Calculated properties

Task: estimate the r²SCAN+rVV10 result for ordered Mg0.5Cd0.5Te (space group P-4m2).
Answer: formation energy -0.77 eV per atom

Task: estimate the r²SCAN result for the (110) surface of Mg4PtCu (space group I422) (remark: on the first side of (110), next to Cu and Pt).
Answer: r2SCAN energy of H2 fragments coadsorbed on neighboring sites -0.55 eV

Task: estimate the r²SCANh result for Sr2AuSb (space group Fm-3m).
Answer: calculated bandgap 1.15 eV

Q: What does r²SCAN give for Cs2Mg3SnP4 (space group Ibam)?
A: The mass per unit volume is 3.40 g/cc, the energy above the convex hull of competing phases is -25 meV atom⁻¹ and the E_coh is 3.04 eV per atom.